Computed values

| compound | symmetry | method | atomic volume [Å³/atom] |
|---|---|---|---|
| In4GaP3Sb2 | R3m, #160 | r²SCAN+D4 | 27.9 |
| VZrTaO6 | P42nm, #102 | PET-OMat-S (machine-learned potential) | 12.1 |